Computed values

1. conversion of adsorbed CH3C(O)CC(CH)O and adsorbed oxygen into adsorbed CH2C(O)CC(CH)O and adsorbed OH on Mo(110): rev-vdW-DF2 length of the breaking C-H bond in the transition state 1.64 Å, H-O separation at the saddle point for the nascent bond 1.10 Å, imaginary frequency of the transition state (magnitude, rigid slab) 504 cm^-1, q_ads(TS), net Bader charge -3.17 e, ΔE_ZPE‡ for the forward reaction -0.12 eV
2. amorphous HfO2 with 6.7 OH per nm², reaction O-H* + SiMe(NMe2)3 → O-SiMe(NMe2)2* + HNMe2 (SiMe(NMe2)3 = tris(dimethylamino)(methyl)silane), 1.19 nm² cell, gas at 10 Pa: transition-state theory on rev-vdW-DF2//r2SCAN+rVV10 (remark: not checked against measurements; one patch of a glass that a learned potential made) Arrhenius-form activation energy for release of the gaseous product from the surface at 250 °C 0.39 eV, log10 of the desorption rate constant of the gaseous product in s⁻¹ at 250 °C 12.2
3. amorphous gallium-zinc oxide (1:1 Ga:Zn), O atom (neighbours Ga at 1.87 Å (which has 4 O), Ga at 1.89 Å (4 O), Zn at 1.90 Å (4 O); 2.84 Å from the defect) at an O vacancy holding one H (charge +1; as H on metal; the missing O was bonded to 3 Ga; nearest metals Ga at 1.7 Å, Ga at 2.0 Å, Ga at 2.7 Å, Zn at 3.2 Å and Zn at 3.2 Å): r²SCAN (remark: not checked against measurements; a learned potential made the glass; without the cell's charged background, about 0.2 eV higher per unit of positive charge; with the core hole its sign may differ) O 1s binding energy shift without final-state effects, relative to the O average in the defect-free film -0.04 eV, initial-state chemical shift of the O 1s XPS binding energy from the same atom's defect-free value -0.31 eV
4. indium metal (In) (space group I4/mmm): LAK (remark: not checked against measurements) ballistic-limit conductance per cross-sectional area, current crossing the (001) plane 1.10 ×10¹⁵ S/m², ballistic-limit conductance per cross-sectional area, current crossing the (100) plane 0.966 ×10¹⁵ S/m², ballistic-limit conductance per cross-sectional area, current crossing the (110) plane 1.04 ×10¹⁵ S/m², ballistic-limit conductance per cross-sectional area, current crossing the (101) plane 1.02 ×10¹⁵ S/m², ballistic-limit conductance per cross-sectional area, current crossing the (111) plane 1.03 ×10¹⁵ S/m², direction-averaged specific Sharvin conductance 1.03 ×10¹⁵ S/m²
5. Al-terminated Al3Ta(110) slab with Mg substituted at one Al site 5.3 Å below the surface: rev-vdW-DF2 (remark: this method missed its lab check on pure metals) energy to replace one aluminum atom with magnesium using the elemental solids as reservoirs 0.95 eV
6. copper (Cu) (space group Fm-3m), Nb on Cu's site at the top of the slip by 1/6[11-2] on (111): r²SCAN net atomic charge of Nb from Bader analysis, site nearest the fault plane 1.11 e, nearest-neighbor distance of Nb on the site nearest the fault plane 2.552 Å, Bader charge on Nb in the bulk-like region far from the fault 1.10 e, shortest interatomic distance to Nb at a site far from the fault 2.587 Å, relaxation volume far from the fault 8.2 Å^3
7. Y-doped wurtzite Al0.75Sc0.25N with Y on 16.7% of cation sites, stress-free, one Al28Sc12Y8N48 SQS, homogeneous ferroelectric reversal along the path through the layered-hexagonal nonpolar reference: GGA-PBEsol (remark: the same calculation in r2SCAN+rVV10 missed its lab check; real films switch at far lower fields) intrinsic Ec from the steepest slope of the path (forward) 10.5 MV/cm, backward intrinsic coercive field (maximum-slope estimate from the switching path) 11.7 MV/cm
8. amorphous indium-zinc oxide (1:3 In:Zn), Zn atom (bonded to 4 O; 3.10 Å from the defect) at an O vacancy holding two H (charge 0; as two H on metals; the missing O was bonded to 1 In and 3 Zn; nearest metals Zn at 2.1 Å, Zn at 2.1 Å, Zn at 2.3 Å, In at 2.3 Å and Zn at 3.2 Å): r²SCAN (remark: not checked against measurements; a learned potential made the glass; with the core hole its sign may differ) Zn 1s binding energy shift without final-state effects, relative to the Zn average in the defect-free film 0.47 eV, initial-state chemical shift of the Zn 1s XPS binding energy from the same atom's defect-free value 0.06 eV
9. Si dangling bond (backed by two Ge and one Si) with As in place of the Si near the interface of HfO2/SiO2 on Si0.75Ge0.25(001) strained to Si, 0.6 Å into the Si0.75Ge0.25 from interface 4, lower (001) face of Si0.75Ge0.25 against SiO2: HSE (remark: one site in one model) net magnetic moment (spin only) in charge state 0 0.00 μB, shortest bond length of the As atom, to Si, charge state 0 2.44 Å, intrinsic atomic orbital charge, As atom, q = 0 -0.16 e
10. gaseous Cr(CO)2, name: dicarbonylchromium: r2SCAN-D4//ωB97X-D3(BJ) (remark: not checked against measurements; a ground state's spin is unsure) EA_ad 0.78 eV, anion vertical detachment energy 0.85 eV
11. LuOs2Si2 (space group I4/mmm), DFT-r2SCAN optimised crystal structure: GGA-PBEsol ballistic-limit conductance per cross-sectional area, current crossing the (001) plane 0.698 ×10¹⁵ S/m², ballistic-limit conductance per cross-sectional area, current crossing the (100) plane 0.606 ×10¹⁵ S/m², ballistic-limit conductance per cross-sectional area, current crossing the (110) plane 0.578 ×10¹⁵ S/m², ballistic-limit conductance per cross-sectional area, current crossing the (101) plane 0.632 ×10¹⁵ S/m², ballistic-limit conductance per cross-sectional area, current crossing the (111) plane 0.588 ×10¹⁵ S/m²
12. vanadium on Mo's site beside O on S's site in free-standing monolayer 2H-MoS2: rev-vdW-DF2 (remark: such values missed their lab check) trap level Et − Ev (+1/0) -0.24 eV, trap depth Ec − Et (+1/0) 1.96 eV, absolute (+1/0) transition level (vacuum level = 0) -6.40 eV, trap level Et − Ev (0/-1) 0.64 eV, trap depth Ec − Et (0/-1) 1.09 eV, absolute (0/-1) transition level (vacuum level = 0) -5.52 eV
13. oxygen vacancy near the a-SiO2/a-InGaZnO4 interface, 1.3 Å into the a-InGaZnO4 from interface 1: HISS (remark: one site in one model; a metastable level in HSE06; the glass itself may hold the carrier; the same calculation in HSE06 missed its lab check) Fermi level above the amorphous InGaZnO4 VBM at which charge states +1 and 0 have equal formation energy 2.67 eV
14. titanium trialuminide (TiAl3) (space group I4/mmm), interstitial carbon, CH4/H2 atmosphere at 1 bar per gas, in the absence of compound formation: r²SCAN (remark: not checked against measurements) log₁₀ solubility of C (C/host atomic ratio) at 100 °C -12.8, log₁₀ solubility of C (C/host atomic ratio) at 400 °C -4.9
15. diamond cubic Si (space group Fd-3m), C on Si's site next to interstitial F, charge 0, spin 1/2, about Cs symmetry, nucleus: C with 4 Si at 1.95 to 2.01 Å, part of the defect, 1.95 Å from the atom with the most spin: PBEsol on HSE06 geometries (remark: this charge is never the stable one; probably depends on the cell's size) ¹³C isotropic hyperfine parameter a_iso 62.3 MHz, anisotropic ¹³C HFC A_aniso (A∥ = A_iso + 2A_aniso) 0.58 MHz, spin-up minus spin-down electron count in the atom's Voronoi cell 0.025 electrons
16. sinoite (disilicon dinitride oxide), vacancy on the nitrogen sublattice paired with oxygen on the nitrogen site, charge -1, spin 1/2, about C1 symmetry, nucleus: O with 2 Si at 1.63 to 1.65 Å, part of the defect, 2.59 Å from the atom with the most spin: HSE oxygen-17 hyperfine interaction tensor eigenvalue closest to zero -26.4 MHz, principal component of A(¹⁷O) with the second-largest magnitude -26.6 MHz, ¹⁷O A-tensor eigenvalue of largest magnitude -31.7 MHz, core contribution to the ¹⁷O Fermi contact term 0.71 MHz
17. a-InGaZnO4, O atom (bonded to 1 In, 1 Ga and 1 Zn; 3.47 Å from the defect) at an O vacancy holding one H (charge -1; as H on metal; the missing O was bonded to 3 In and 1 Ga; nearest metals Ga at 2.0 Å, Ga at 2.2 Å, In at 2.3 Å, In at 2.3 Å and In at 2.9 Å): r²SCAN (remark: such values missed their lab check; a learned potential made the glass; metals trap two of the electrons, and in HSE06 such forms are almost never as stable as charge +1; includes a lasting rearrangement of the glass) electric quadrupole coupling constant C_Q of the O-17 nucleus 5.14 MHz, electric-field-gradient (EFG) asymmetry η 0.62
18. amorphous indium-zinc oxide (1:2 In:Zn), Zn atom (bonded to 5 O; 3.78 Å from the defect) at an O vacancy (charge +2; the missing O was bonded to 3 In and 2 Zn; nearest metals Zn at 2.2 Å, In at 2.4 Å, In at 2.4 Å, Zn at 2.4 Å and In at 2.6 Å): LAK on r2SCAN geometries (remark: such values missed their lab check; a learned potential made the glass) electric quadrupole interaction constant C_Q(⁶⁷Zn) -30.7 MHz
19. amorphous oxide with a metal composition of In:Ga:Zn = 1:1:2, O atom (bonded to 1 In, 1 Ga and 2 Zn; 3.29 Å from the defect) at interstitial H (charge +1; as a hydroxyl; nearest metals Zn at 2.2 Å, Zn at 2.5 Å, In at 2.6 Å, In at 2.8 Å and In at 2.8 Å): r²SCAN (remark: such values missed their lab check; a learned potential made the glass) electric quadrupole coupling constant C_Q of the O-17 nucleus 3.33 MHz, electric-field-gradient (EFG) asymmetry η 0.48
20. dissociative attachment of a free electron to MnO2F (gas phase, products MnOF⁻ and O): B2GP-PLYP-D3(BJ)//ωB97X-D3(BJ) (remark: not checked against measurements; a ground state's spin is unsure; spin-contaminated) thermochemical threshold at 0 K 1.48 eV
21. gaseous Sn(hmds), name: (bis(trimethylsilyl)amido)tin: ωB97X-D3(BJ) Sn–N separation 2.036 Å
22. polar o-HfO2 with 6.25% of the cations replaced by Si, single-domain (001) epitaxial film at -3% in-plane biaxial strain, single Hf30Si2O64 SQS, 1 ∥ long axis, 3 ∥ polarization defined relative to the fluorite phase: r2SCAN+rVV10 (remark: not checked against measurements) elastic stiffness C44 99 GPa, elastic stiffness C55 107 GPa, elastic stiffness C66 150 GPa
23. 6-atom Rh cluster on the bare α-MoO3(010) surface, unreacted with the surface: GGA-PBEsol (remark: the same calculation in r2SCAN+rVV10 missed its lab check; an atom lies within the surface) energy of the heaped or upright form less the flat-lying form 0.07 eV
24. dissociative electron ionization of gaseous (TaCl5)2 to TaCl5⁺, neutral TaCl5 and 2 electrons: ωB97M-V//ωB97X-D3(BJ) (remark: not checked against measurements) thermochemical threshold at 0 K 11.05 eV